Simulation summary

Within DFT (r2SCAN), LaAu3Sn2 (Immm) is found to have a net magnetic moment μ of 0.00 μB per atom. Within HSE06, as a correction to r2SCAN, a (0001)-oriented surface of Bi2Si3O9 (P6_3/m) is found to have a HSE06 electron affinity of 0.17 eV and an E_vac − E_VBM (HSE06) of 5.44 eV. β-pyrochlore CsOs2O6 was studied in r2SCAN+rVV10, where its E_form equals -1.40 eV/atom. Within r2SCAN+rVV10, (CH7N4)(C3H2O5N5) (P-1) is found to have a crystal density of 1.86 g/cc, a decomposition energy ΔE_d (compound minus competing phases) of 368 meV/atom and an atomisation energy per atom of 4.30 eV/atom. MgMnTi2O6 (R3) (ion: Cu, by: interstitial, directions: 1) was studied in a search for hops corrected in HSE06 (with a learned potential, which alone relaxed some or all structures), where its HSE06-calculated migration energy E_m of Cu_i along the easiest route equals 0.51 eV. HoU2Ni9 (R-3m) was studied in DFT (r2SCAN), where its E_form equals -0.30 eV/atom. Within hybrid DFT (HSE06), CsZnScS3 (Cmcm) is found to have a calculated minimum direct band gap of 3.24 eV. Within DFT (r2SCAN), Fe2Co3Ga (P-3m1) is found to have a K_0 of 209 GPa.